{"compound": "AlSe", "space_group": "C2/m, monoclinic", "method": "DFT-LDA", "remark": "doubtful: it includes the strain energy of another functional's geometry", "total energy with respect to the R3m structure [meV per atom]": 58.51}